Crystal	Symmetry	System	Functional	Remark	Result
TaNb6C7	R-3m	-	optB88-vdW	-	density of states within about 0.4 eV of the Fermi level 0.372 states/eV per atom
Fe4CoPdNi2	Amm2	neutral iron antisite on the palladium site, 32-atom simulation cell	vdW-DF	-	density of states within about 0.4 eV of the Fermi level 1.020 states/eV per atom; spin polarisation near the Fermi level -53.82 %; net spin moment of the cell 56.46 μB; largest spin moment on one atom 2.700 μB
Co2NiRuSi8	Fmmm	neutral cobalt antisite on the silicon site, 24-atom simulation cell	DFT-PBEsol	-	density of states within about 0.4 eV of the Fermi level 0.428 states/eV per atom; spin polarisation near the Fermi level -1.75 %; net spin moment of the cell 0.346 μB; largest spin moment on one atom 0.331 μB
InAlPSb	P3m1	cadmium incorporated on the indium sublattice, 1-in-9 replacement	DFT-PBE	-	density of states within about 0.4 eV of the Fermi level 0.132 states/eV per atom
Sn4As3	R-3m	-	DFT-PBEsol	-	density of states within about 0.4 eV of the Fermi level 0.345 states/eV per atom
Ca3Au3PSb2	P-6	sulfur incorporated on the antimony sublattice (next to 6 Au and 3 Ca), S doping level: 8.33%	DFT (r2SCAN)	-	density of states within about 0.4 eV of the Fermi level 0.119 states/eV per atom
CdSn5O6	Pmm2	fluorine incorporated on the oxygen sublattice (site 1 of 4), 1-in-12 replacement	r2SCAN+rVV10	-	density of states within about 0.4 eV of the Fermi level 0.096 states/eV per atom
TiAl3	Cmmm	neutral Al-on-Ti antisite, 36-atom cell	revTPSS	-	density of states within about 0.4 eV of the Fermi level 0.541 states/eV per atom
Hf2Ti2CN3	R3m	neutral C vacancy, 32-atom cell	DFT-PBEsol	-	density of states within about 0.4 eV of the Fermi level 0.355 states/eV per atom
Ag3Zn	Pm-3m	-	WC	-	density of states within about 0.4 eV of the Fermi level 0.277 states/eV per atom
W3Mo	R-3m	chromium incorporated on the molybdenum sublattice, +1% (0001) biaxial strain ({111} of the parent cubic lattice), 12.5% Cr-doped	optB86b-vdW	doubtful	density of states within about 0.4 eV of the Fermi level 0.555 states/eV per atom
LuGa3	Pm-3m	Ta substituting for Lu, 25% Ta	DFT-PBE	doubtful: the k-mesh, or the interpolation on it, may be too coarse	density of states within about 0.4 eV of the Fermi level 0.334 states/eV per atom
Ag2Cr3Se5STe	P31m	-	rev-vdW-DF2	doubtful	density of states within about 0.4 eV of the Fermi level 0.534 states/eV per atom; spin polarisation near the Fermi level 57.41 %
SnGe2	P-3m1	-	DFT-PBE	doubtful	density of states within about 0.4 eV of the Fermi level 0.089 states/eV per atom
Ge2SbAuTe5	P3m1	-	rVV10	-	density of states within about 0.4 eV of the Fermi level 0.534 states/eV per atom
Ti2CdPb	Pmmm	Mg substituting for Cd, 1 in 8	DFT-PBE	-	density of states within about 0.4 eV of the Fermi level 0.933 states/eV per atom
TiPt3SSe7	Pm	neutral sulfur antisite on the platinum site (next to 2 S and 4 Se), 24-atom simulation cell	PBE+D3(BJ)	doubtful: the average over energy may be far from the value at the Fermi level itself, and can even change the other way	density of states within about 0.4 eV of the Fermi level 0.251 states/eV per atom
Mo6PtAl	Pm-3	Cu substituting for Pt, 1 in 4	DFT-PBEsol	-	density of states within about 0.4 eV of the Fermi level 0.662 states/eV per atom
CuMnO2	C2/m	Mg substituting for Mn, 1 in 9	DFT (r2SCAN)	not the ground state	density of states within about 0.4 eV of the Fermi level 0.154 states/eV per atom; spin polarisation near the Fermi level 99.08 %; net spin moment of the cell 31 μB; largest spin moment on one atom 3.322 μB
Al2InGaN2As2	Cmm2	-	RPBE	-	density of states within about 0.4 eV of the Fermi level 0.228 states/eV per atom
TiTaNbC3	I4mm	W substituting for Ta, 1 in 5	DFT (LDA)	-	density of states within about 0.4 eV of the Fermi level 0.324 states/eV per atom
TiVWMoS8	Pmm2	-	TPSS	doubtful: the average over energy may be far from the value at the Fermi level itself, and can even change the other way	density of states within about 0.4 eV of the Fermi level 0.475 states/eV per atom
Zr3TiC4	Pm-3m	neutral titanium antisite on the zirconium site, 32-atom simulation cell	DFT-PBEsol	-	density of states within about 0.4 eV of the Fermi level 0.166 states/eV per atom
NbSb2O3	P4/mmm	-	DFT-PBEsol	-	density of states within about 0.4 eV of the Fermi level 0.394 states/eV per atom